Computed values

* tetragonal ordered Ta$_{2.5}$Nb$_{0.5}$Si$_2$ [No. 83]: r²SCAN+D3(BJ) ΔH$_f$ -0.7 eV/atom